compound, symmetry, method, mean distance from V to its nearest neighbour [Å], mean distance from Nb to its nearest neighbour [Å]
NbVO5, P21/m, r2SCAN+D3(BJ), 1.650, 1.703